Calculated properties

* the reaction OH* → H* + O* on Si-terminated tetragonal MoSi2(112) precovered with 7.3 O per nm², 1.24 nm² cell: r2SCAN+rVV10//rev-vdW-DF2 (remark: not checked against measurements; the surface itself rearranges; the layer rearranges into a lower form than its reference; the layer has a lower arrangement that the search missed; may include a further rebuilding of the surface; the products may have a lower form, or attract) energy of reaction with all species adsorbed separately -0.60 eV
* Ge(110) with a single hydrogen atom chemisorbed on each first-layer germanium atom, etch step (*Ge)(*GeH)2GeH + H(g) → Ge-H-Ge, with the radical bridging the two atoms whose bond has parted (H• breaking the Ge-Ge chain bond), lateral cell size: 1.36 nm²: r2SCAN+rVV10 (remark: not checked against measurements) reaction energy from separated reactants to product -0.58 eV
* the reaction CH3CH2OH* → CH3CHOH* + H* on Ir(111) precovered with 7.8 CO per nm², 1.03 nm² cell: RPBE//rev-vdW-DF2 (remark: not checked against measurements; the layer rearranges into a higher form than its reference, and a lower one may exist) energy of reaction with all species adsorbed separately 0.74 eV
* hydroxylated wurtzite ZnO(0001), with 5.6 bridging OH per nm², etch step *Zn + *OH + HCl(g) + H2O(g) → *Zn-Cl + H2O(g) + H2O(g) (HCl turning OH into H2O, with H2O as the proton's relay), 1.08 nm² cell: r2SCAN+rVV10 (remark: not checked against measurements; other bonds change too; the polar slab has an unscreened field) relative energy of the adsorbed product state (separated reactants = 0) -3.56 eV
* scission of a ring bond in cyclo[CCHCHCHCHCH]*, yielding CHCHCHCHCCH*, on Cu(111): rev-vdW-DF2 (remark: not checked against measurements) energy of reaction with all species adsorbed separately 1.66 eV
* reaction CH* → C* + H* on Al/Cu-terminated η2-CuAl(001) (axes b < c < a): rev-vdW-DF2 (remark: not checked against measurements) energy of reaction with all species adsorbed separately 0.83 eV
* the reaction HCO* → CH* + O* on Rh(100): optB88-vdW//rev-vdW-DF2 (remark: not checked against measurements) energy of reaction with all species adsorbed separately -0.15 eV
* H₂* dissociation to 2 H* on RhAl(110) (Al/Rh termination, 3.0 N(CH₃)₂/nm² precoverage), periodic surface cell of 1.01 square nanometres: optB88-vdW//rev-vdW-DF2 (remark: not checked against measurements; it may split as it lands) energy of reaction with all species adsorbed separately -0.70 eV